{"formula": "TaW3", "sg": "R-3m", "xc": "EAM (force field)", "arithmetic mean of the Voigt and Reuss shear moduli [GPa]": 131.2, "Young's modulus (Voigt–Reuss–Hill average) [GPa]": 340.4, "elastic tensor component C11 [GPa]": 458.2, "elastic tensor component C12 [GPa]": 193.1, "elastic tensor component C13 [GPa]": 185.5, "elastic tensor component C33 [GPa]": 470.9}
{"formula": "Sb4SeS3I4", "sg": "Pm", "xc": "SevenNet-0+D3(BJ) (machine-learned potential)", "arithmetic mean of the Voigt and Reuss shear moduli [GPa]": 8.61, "Young's modulus (Voigt–Reuss–Hill average) [GPa]": 22.74, "highest Γ-point phonon frequency of the simulation cell [cm-1]": 280.3, "SbSeI–SbSI mixing energy (Pnma endmembers as reference) [meV/atom]": 2.017, "ν_VRH": 0.320}